Q: What does r2SCAN give for an O atom (bonded to 2 In and 1 Zn; 3.33 Å from the defect) at an O vacancy (charge +2; the missing O was bonded to 4 Zn; nearest metals Zn at 2.5 Å, Zn at 2.6 Å, Zn at 2.6 Å, Zn at 2.9 Å and Zn at 3.0 Å) in a-In–Ga–Zn–O with cation ratio In:Ga:Zn = 5:1:6 (remark: not checked against measurements; a learned potential made the glass; without the cell's charged background, about 0.2 eV higher per unit of positive charge; with the core hole its sign may differ)?
A: The initial-state O 1s binding energy relative to the average for oxygen in the defect-free film is 0.03 eV and the initial-state chemical shift of the O 1s XPS binding energy from the same atom's defect-free value is 0.06 eV.

Task: estimate the r2SCAN result for an O atom (bonded to 1 In, 1 Ga and 1 Zn; 2.98 Å from the defect) at an O vacancy holding two H (charge 0; as two H on metals; the missing O was bonded to 1 In and 3 Zn; nearest metals Zn at 1.8 Å, In at 1.9 Å, Zn at 2.0 Å, Zn at 3.2 Å and Zn at 3.2 Å) in reduced-density amorphous InGaZnO4 (ρ = 4.75 g cm⁻³) (remark: not checked against measurements; a learned potential made the glass; includes a lasting rearrangement of the glass; with the core hole its sign may differ).
Answer: initial-state O 1s binding energy relative to the average for oxygen in the defect-free film 0.13 eV and initial-state chemical shift of the O 1s XPS binding energy from the same atom's defect-free value 0.02 eV

Task: estimate the r2SCAN result for an O atom (bonded to 2 Ga and 1 Zn; 3.28 Å from the defect) at an O vacancy holding one H (charge -1; as H on metal; the missing O was bonded to 2 Ga and 2 Zn; nearest metals Ga at 1.7 Å, Zn at 2.1 Å, Ga at 2.3 Å, Zn at 2.4 Å and Zn at 2.8 Å) in amorphous Ga-Zn oxide (Ga:Zn = 1:1) (remark: not checked against measurements; a learned potential made the glass; it may ionize in a larger cell; metals trap two of the electrons; without the cell's charged background, about 0.2 eV higher per unit of positive charge; with the core hole its sign may differ).
Answer: initial-state O 1s binding energy relative to the average for oxygen in the defect-free film -0.28 eV and initial-state chemical shift of the O 1s XPS binding energy from the same atom's defect-free value 0.00 eV

Q: What does r2SCAN give for an O atom (bonded to 2 In and 2 Zn; 3.68 Å from the defect) at an O vacancy with one H 3.6 Å away (charge -1; as H on metal; the missing O was bonded to 2 In, 1 Ga and 1 Zn; the metals nearest to the vacant site are Zn at 1.8 Å, In at 1.8 Å, Zn at 2.5 Å, In at 2.7 Å and In at 3.5 Å) in amorphous In-Ga-Zn oxide (In:Ga:Zn = 4:1:1) (remark: not checked against measurements; a learned potential made the glass; it may ionize in a larger cell; metals trap two of the electrons, and in HSE06 such forms are almost never as stable as charge +1; without the cell's charged background, about 0.2 eV higher per unit of positive charge; with the core hole its sign may differ)?
A: The initial-state O 1s binding energy relative to the average for oxygen in the defect-free film is 0.07 eV and the initial-state chemical shift of the O 1s XPS binding energy from the same atom's defect-free value is 0.03 eV.

Q: What does r2SCAN give for an O atom (bonded to 2 In and 2 Ga; 3.94 Å from the defect) at interstitial H (charge -1; as H on metal; nearest metals Ga at 1.7 Å, In at 2.3 Å, Ga at 2.9 Å, Ga at 3.2 Å and In at 3.3 Å) in amorphous In-Ga-O with In:Ga = 3:1 (remark: not checked against measurements; a learned potential made the glass; usually not the lowest form at this charge; without the cell's charged background, about 0.2 eV higher per unit of positive charge; with the core hole its sign may differ)?
A: The initial-state O 1s binding energy relative to the average for oxygen in the defect-free film is 0.69 eV and the initial-state chemical shift of the O 1s XPS binding energy from the same atom's defect-free value is -0.11 eV.

Q: What does r2SCAN give for an O atom (bonded to 2 In and 2 Zn; 3.66 Å from the defect) at interstitial H (charge +1; as a hydroxyl; nearest metals Zn at 2.4 Å, In at 2.5 Å, Zn at 2.5 Å, In at 2.9 Å and Zn at 3.1 Å) in amorphous In-Zn-O with In:Zn = 2:1 (remark: not checked against measurements; a learned potential made the glass; without the cell's charged background, about 0.2 eV higher per unit of positive charge; with the core hole its sign may differ)?
A: The initial-state O 1s binding energy relative to the average for oxygen in the defect-free film is -0.06 eV and the initial-state chemical shift of the O 1s XPS binding energy from the same atom's defect-free value is 0.03 eV.

Q: What does r2SCAN give for an O atom (of a hydroxyl; neighbours Zn at 2.09 Å (which has 5 O), In at 2.21 Å (6 O), In at 2.39 Å (6 O); H at 0.972 Å; 0.97 Å from the defect) at interstitial H (charge -1; as a hydroxyl; nearest metals In at 2.5 Å, In at 2.6 Å, Zn at 2.6 Å, Zn at 2.7 Å and Zn at 2.7 Å) in amorphous In-Ga-Zn oxide (In:Ga:Zn = 3:1:2) (remark: not checked against measurements; a learned potential made the glass; metals trap two of the electrons, and in HSE06 such forms are almost never as stable as charge +1; includes a lasting rearrangement of the glass; without the cell's charged background, about 0.2 eV higher per unit of positive charge; with the core hole its sign may differ)?
A: The initial-state O 1s binding energy relative to the average for oxygen in the defect-free film is 0.74 eV and the initial-state chemical shift of the O 1s XPS binding energy from the same atom's defect-free value is 1.66 eV.

Task: estimate the r2SCAN result for an O atom (bonded to 2 In, 1 Ga and 1 Zn; 2.97 Å from the defect) at an O vacancy with one H 3.0 Å away (charge -1; as H on metal; the missing O was bonded to 1 Ga and 2 Zn; the metals nearest to the vacant site are Ga at 1.6 Å, Zn at 1.7 Å, Zn at 2.0 Å, Zn at 3.0 Å and Zn at 3.2 Å) in amorphous In-Ga-Zn oxide (In:Ga:Zn = 5:1:3) (remark: not checked against measurements; a learned potential made the glass; it may ionize in a larger cell; metals trap two of the electrons, and in HSE06 such forms are almost never as stable as charge +1; without the cell's charged background, about 0.2 eV higher per unit of positive charge; with the core hole its sign may differ).
Answer: initial-state O 1s binding energy relative to the average for oxygen in the defect-free film 0.24 eV and initial-state chemical shift of the O 1s XPS binding energy from the same atom's defect-free value -0.14 eV